Simulation summary

Task: estimate the AM05 result for La₂NiZn in R3m.
Answer: energy of formation -0.2 eV per atom

Task: estimate the MS1 result for CsPbInCl₆ in P312 ([11-20] axis strained uniaxially by -2.4%).
Answer: volume 38 Å³ per atom

Task: estimate the optB86b-vdW result for Xe in P6₃/mmc (at 3 gigapascals) (remark: without LO-TO splitting).
Answer: top optical phonon 90 cm⁻¹

Q: What does r²SCAN give for ordered Sc₀.₅Al₀.₅N in P3m1 (under biaxial strain of -1% in the (11-20) plane)?
A: The lattice constant a is 3.307 Å, the lattice constant c is 5.132 Å, the density is 3.383 g/cm³, the mean distance to the nearest neighbour is 1.930 Å, the shortest distance from Al to its first shell of neighbours is 1.868 Å and the longest distance from Al to its first shell of neighbours is 1.983 Å.

Task: estimate the r²SCAN result for CsCo₂P₂ in I4/mmm.
Answer: volume 20 Å³ per atom

Task: estimate the PET-OMAD-S+D3(BJ) (machine-learned potential) result for BeZn3Te4 in I-42m (+1% biaxial strain in the (001) plane).
Answer: volume 26 Å³ per atom

Task: estimate the r²SCAN result for ordered Cd₀.₂₅Hg₀.₂₅Zn₀.₅Se in I-4.
Answer: volume 26 Å³ per atom

Q: What does r²SCAN give for Pb3Sn2S5 in R-3m?
A: The energy of formation is -0.6 eV per atom.

Q: What does r²SCAN+D3(BJ) give for SrCuAs in P-6m2?
A: The density of states within about 0.4 eV of the Fermi level is 0.196 states/eV per atom.

Q: What does r²SCAN give for RbPtH₂ in Cmcm (remark: without LO-TO splitting)?
A: The top optical phonon is 1717 cm⁻¹.

Task: estimate the r²SCAN result for AgInSe₂ in R-3m (under biaxial strain of -0.75% in the (11-20) plane).
Answer: strain normal to the (11-20) plane 0.672 %

Q: What does PET-OMAD-S (machine-learned potential) give for Rh2CuSi in Fm-3m?
A: The volume is 12 Å³ per atom.

Q: What does HSE06 give for C₃Si in Pmma?
A: The volume is 8 Å³ per atom.

Task: estimate the r²SCAN result for antifluorite Na₂O.
Answer: computed band gap 2.7 eV

Q: What does r²SCAN-L give for Sc₂Se₃ in C2/m?
A: The computed smallest direct gap is 1.517 eV.
In experiments on Sc2Se3 (Fddd), the band gap is 2.13 eV.

Task: estimate the HSE06 result for ordered Hg₀.₄Zn₀.₆S₀.₂Te₀.₈ in R3m (using the Cd₂Zn₃STe₄ cell parameters).
Answer: computed smallest direct gap 0.469 eV

Q: What does HISS+SOC give for Cs₂Li₄Br₃Cl₃ in I222?
A: The bulk modulus is 20 GPa.

Q: What does PET-OMAD-S (machine-learned potential) give for Ti₃Mo in Immm (remark: without LO-TO splitting)?
A: The top optical phonon is 240 cm⁻¹.

Q: What does r²SCAN give for sulvanite-type Cu₃NbS₄?
A: The computed band gap is 1.8 eV.

Q: What does r²SCAN+D3(BJ) give for C₃FN in P2₁/m (remark: doubtful: two programs disagree under rVV10)?
A: The volume is 15 Å³ per atom.

Q: What does r²SCAN give for YLuH4S4Cl2 in Pm?
A: The energy of formation is -1.3 eV per atom.

Task: estimate the PBEsol result for stannite Cu2ZnGeS4 in I-42m (-0.5% biaxial strain in the (001) plane) (remark: without LO-TO splitting).
Answer: top optical phonon 370 cm⁻¹

Q: What does HSE06+D3 give for F in Cmce (at 3 gigapascals)?
A: The computed smallest direct gap is 6.351 eV.

Task: estimate the PET-MAD-S 1.6 (machine-learned potential) result for Nb₂TiSnS₈ in P-1 (remark: doubtful: it includes the strain energy of another functional's geometry).
Answer: energy of mixing from NbSnS4 and NbTiS4 in the C2/m structure 18.45 meV/atom

Task: estimate the PBEsol result for ordered Ti₀.₅Hf₀.₅N in R-3m.
Answer: volume 10 Å³ per atom

Task: estimate the r²SCAN result for PbO in P63/mmc (remark: without LO-TO splitting).
Answer: top optical phonon 385 cm⁻¹

Q: What does LDA give for Cu₂MgSnS₂Se₂ in C2 (remark: doubtful: the gap is so narrow that the bands may be crossed or inverted)?
A: The computed smallest direct gap is 0.114 eV.

Q: What does PBEsol give for YPdGa₆ in P4/mmm?
A: The volume is 18 Å³ per atom.

Task: estimate the PBEsol+U result for GaAsO4 in I-4.
Answer: lowest optical phonon at the zone centre (negative if imaginary) 134.5 cm⁻¹

Q: What does SCAN give for BaPbCu₄O₆ in C2/m (remark: doubtful: it includes the strain energy of another functional's geometry)?
A: The energy of formation is -1.2 eV per atom.

Task: estimate the r²SCAN result for ordered In₀.₂₅Ga₀.₂₅Al₀.₅P₀.₇₅Sb₀.₂₅ in Cm.
Answer: volume 24 Å³ per atom

Task: estimate the PBEsol result for CaRuSn in P4/nmm (remark: without LO-TO splitting).
Answer: top optical phonon 223 cm⁻¹